Calculated properties

Crystal; Space group; System; Method; Remark; Ideal tensile strength change (σ_alloy − σ_host)/σ_host [%]
elemental silicon; Fd-3m; ordered substitutional alloy with C occupying 1/32 of the Si sites, neutral Si31C cell of symmetry I-43m, in tension along [111], other stresses relaxed; DFT-PBEsol; "not checked against measurements; earlier instabilities weren't tested"; -4.5